DFT results

## Hf1 S6 Ti1 Zr1 (P3m1)
HSE06+D3(BJ) results
heat of formation: -1.76 eV per atom

## Ba2AgAuSb2 (Pc)
HSE06 results
theoretical minimum direct band gap: 0.494 eV

## Cu1 Pd1 Sc1 Sn1 (F-43m)
TM results
density of electronic states g(E) within roughly 0.2 eV on either side of the Fermi level: 0.356 states/eV per atom
Fermi-surface average of v_F: 5.276 10⁵ m/s

## TiCrSi3C5 (P3m1)
MS2 results
electron band mass: 0.72 mₑ

## Mg2 S1 Te3 Zn2 (Pmm2), +3% strain applied along the [100] axis
OFR2 results
energy relative to the unstrained structure: 4.112 meV per atom
axial stress under uniaxial loading (tensile positive): 1.444 GPa

## Ge3 La1 Rh1 (I4mm)
r²SCAN results
density of electronic states g(E) within roughly 0.2 eV on either side of the Fermi level: 0.319 states/eV per atom

## KCl3 (potassium trichloride) (R-3m)
PET-OMAD-S (machine-learned potential) results
heat of formation: -1.05 eV per atom

## Mg2 O5 Zn3 (I-4m2), biaxial ε_∥ = -1%, (001) plane
PET-OMat-S+D3(BJ) (machine-learned potential) results
energy relative to the unstrained structure: 0.834 meV per atom
average in-plane normal stress (+ tensile, − compressive): -1.123 GPa

## α-VIr
MS2 results
density of electronic states g(E) within roughly 0.2 eV on either side of the Fermi level: 0.519 states/eV per atom
Fermi-surface average of v_F: 3.022 10⁵ m/s

## Co2 Ta3 W1 (Fmm2), biaxial ε_∥ = +1.5%, (001) plane
HSE06 results
theoretical band gap: 0.00 eV

## Al4 Ca1 Rh1 Si2 (P4/mmm)
HSE06 results
heat of formation: -0.60 eV per atom

## RbNaS (P4/nmm)
PBEsol results
theoretical band gap: 2.35 eV

## O2 Se1 Sr1 Zr1 (P4mm)
PET-OMAD-S (machine-learned potential) results
c44: 17.24 GPa
polycrystalline Poisson's ratio ν (Hill average): 0.338
longitudinal sound velocity v_l (polycrystalline): 5.147 km/s
polycrystalline transverse sound velocity: 2.548 km/s
Debye temperature from elastic constants: 319.2 K

## Au2 Ga2 Mg1 Sr1 (P-3m1)
r²SCAN+SOC results
volume per atom: 21.3 Å³ per atom

## VCuAs (P4/nmm)
PBEsol results
bulk elastic modulus: 144 GPa

## Mo1 P2 Si2 Ta1 (P4mm)
PBEsol+DMFT results
largest screened d-shell local moment in the paramagnetic phase: 0.122 μ_B
maximum short-time (τ = 0) d-shell moment: 1.716 μ_B
ratio of the quasiparticle effective mass to the band mass: 1.062